Calculations on the gas-phase reaction Te(tBu)2 + H2O → Te(tBu)(OH) + isobutane with transition-state theory on ωB97M-V//PBE0-D3(BJ) (remark: not checked against measurements; the barrier from the reactants' complex may be much higher) yield a log10 of the pseudo-first-order rate constant in s⁻¹ at 100 Pa of co-reactant and 200 °C of -23.5, a log10 of the pseudo-first-order rate constant in s⁻¹ at 100 Pa of co-reactant and 300 °C of -18.9 and a log10 of the pseudo-first-order rate constant in s⁻¹ at 100 Pa of co-reactant and 400 °C of -15.6.